Computed values

GGA-PBEsol run on GeSi2 (P-3m1, no. 164), ε_[1-100] = -2.4%, uniaxial finished: strain energy per atom = 5.815 meV atom⁻¹, uniaxial stress (+ tensile, − compressive) = -3.654 GPa
GGA-PBEsol run on In2Al2S5O (C2, no. 5), ε_[100] = -2%, uniaxial finished: atomic volume = 18 Å3/atom
GGA-PBE run on manganese monotelluride (MnTe) (Fm-3m, no. 225) (remark: not the ground state) finished: D(E) averaged from about 0.2 eV below to about 0.2 eV above E_F = 0.669 states/eV per atom, ⟨v_F⟩ = 5.252 10⁵ m/s, spin polarization near the Fermi level = -26.52 %, largest on-site spin moment = 3.969 μB; vs lab value: MnTe (NiAs type, P63/mmc): ordered moment = 5 μB (for Mn)
MACE-MPA-0 (machine-learned potential) run on ZrVMn intermetallic (Imma, no. 74), ε_[010] = +1.5%, uniaxial (remark: doubtful: it relaxed to a cell whose proportions differ from the given one's by over 8%) finished: strain energy per atom = 1.686 meV atom⁻¹, uniaxial stress (+ tensile, − compressive) = 2.379 GPa
LDA run on Na6SiWO8 (P2, no. 3), +1% (100) biaxial strain, out-of-plane dimension fixed (remark: doubtful) finished: electron band mass = 3.52 m_0
GGA-PBE run on Al2Cu intermetallic (I4/mmm, no. 139), under an applied pressure of 12 GPa finished: D(E) averaged from about 0.2 eV below to about 0.2 eV above E_F = 0.361 states/eV per atom
GGA-PBEsol run on Li2TiWO6 (P4/m), on the lattice of Li2SnWO6 finished: theoretical min. direct gap = 1.747 eV
HSE06@PBE run on cesium lead tin bromide (Cs2PbSnBr6) (Fm-3m, no. 225), ε_[001] = +0.8%, uniaxial finished: theoretical min. direct gap = 1.487 eV
PW91 run on cadmium zinc sulfide (CdZnS2) (P3m1, no. 156), ε_[11-20] = +1%, uniaxial finished: electron band mass = 0.15 m_0
GGA-PBE run on barium calcium cadmium antimonide (BaCaCd4Sb4) (P2/m, no. 10) finished: E_form = -0.5 eV/atom
WC run on LiPd intermetallic (R-3m, no. 166) finished: D(E) averaged from about 0.2 eV below to about 0.2 eV above E_F = 0.319 states/eV per atom, ⟨v_F⟩ = 7.493 10⁵ m/s, G_H = 34.57 GPa, VRH Young's modulus = 92.06 GPa, ΔE (vs. P-6m2 phase) = 3.78 meV atom⁻¹, Voigt-Reuss-Hill Poisson ratio ν_VRH = 0.331
PET-OMat-S+D3(BJ) (machine-learned potential) run on Cd4Te3S (Cm, no. 8) finished: atomic volume = 32 Å3/atom
r²SCAN run on Ti4Si3Ge (Fmmm), +1.2% uniaxial strain along [001] finished: D(E) averaged from about 0.2 eV below to about 0.2 eV above E_F = 0.566 states/eV per atom, strain energy per atom = 0.306 meV atom⁻¹, uniaxial stress (+ tensile, − compressive) = 0.740 GPa
LDA run on Ru2IrAg (C2/m) finished: D(E) averaged from about 0.2 eV below to about 0.2 eV above E_F = 1.327 states/eV per atom, ⟨v_F⟩ = 3.017 10⁵ m/s
GGA-PBEsol run on RuW2NbO8 (Cmmm), +4.5% uniaxial strain along [001] finished: lattice parameter along the a axis = 6.757 Å, lattice parameter b = 6.817 Å, lattice constant c = 5.832 Å, mass density = 8.526 g cm⁻³, average nearest-neighbour interatomic distance = 1.973 Å, shortest O nearest-neighbour distance = 1.938 Å
PBE+D3(BJ) run on Sn2PtS5Se (Cm), +3% biaxial strain in the (100) plane, other dimensions held finished: average nearest-neighbour interatomic distance = 2.481 Å, shortest S nearest-neighbour distance = 2.392 Å, largest S–ligand distance in the first coordination shell = 2.638 Å
LDA run on CsKH6SnO6 (R3, no. 146), +3% (0001) biaxial strain, out-of-plane dimension fixed finished: theoretical energy gap = 3.4 eV
GGA-PBE run on MnRu2Co intermetallic (Imm2, no. 44) finished: total magnetic moment per atom = 1.1 μ_B/atom
PBE+D3(BJ) run on tungsten hafnium vanadium sulfide (W2HfVS8) (Pmm2, no. 25) finished: E_form = -1.0 eV/atom
LDA run on Li2PtIn (F-43m) finished: atomic volume = 15 Å3/atom
GGA-PBE run on BaPbOS (R3m, no. 160), ε_[0001] = +2%, uniaxial finished: electron band mass = 0.29 m_0
MACE-MPA-0 (machine-learned potential) run on Fe2Co4PbSi (R-3m) finished: atomic volume = 13 Å3/atom
GGA-PBEsol run on CaMgAsI (Pmm2, no. 25), +3% (001) biaxial strain, out-of-plane dimension fixed finished: average nearest-neighbour interatomic distance = 2.778 Å, shortest Ca nearest-neighbour distance = 2.831 Å, largest Ca–ligand distance in the first coordination shell = 3.178 Å
SevenNet-0 (machine-learned potential) run on dipalladium silicide (Pd2Si) (P6_3/mmc, no. 194) finished: C11 = 158.4 GPa, C12 = 265.6 GPa, C13 = 139.4 GPa, C33 = 232.6 GPa, C44 = 35.93 GPa
HSE06@PBE run on GeSi4C5 (Cm, no. 8) finished: theoretical min. direct gap = 2.952 eV
PET-OMat-S (machine-learned potential) run on Ga4Al4N7As (Cm, no. 8) finished: atomic volume = 12 Å3/atom
GGA-PBE run on Ge3C (P6_3mc, no. 186) finished: E_form = 0.6 eV/atom
PBE+SOC run on cadmium zinc fluoride (CdZnF4), nanosheet, uniaxial strain of +2.4% parallel to the shortest primitive vector (remark: doubtful) finished: hole effective mass (harmonic mean over directions) = 3.071 m_0
GGA-PBE run on platinum nickel germanide (PtNiGe2) (P2_1/m, no. 11), ε_biax = +1% in the (001) plane finished: D(E) averaged from about 0.2 eV below to about 0.2 eV above E_F = 0.372 states/eV per atom, strain energy per atom = 1.821 meV atom⁻¹, average in-plane normal stress (+ tensile, − compressive) = 1.980 GPa
rev-vdW-DF2 run on cubic dirubidium telluride finished: Voigt-Reuss-Hill Poisson ratio ν_VRH = 0.302, longitudinal wave speed c_L in a polycrystal = 2.520 km s⁻¹, transverse acoustic velocity v_T in polycrystalline form = 1.343 km s⁻¹, Debye temperature from elastic constants = 120.0 K
GGA-PBE run on polarite (BiPd), ε_biax = +0.5% in the (001) plane finished: D(E) averaged from about 0.4 eV below to about 0.4 eV above E_F = 0.472 states/eV per atom, average in-plane normal stress (+ tensile, − compressive) = 0.501 GPa
GGA-PBE run on lanthanum scandium aluminum oxide (La2ScAlO6) (P4/mmm, no. 123) (remark: doubtful: it includes the strain energy of another functional's geometry) finished: E_form = -3.2 eV/atom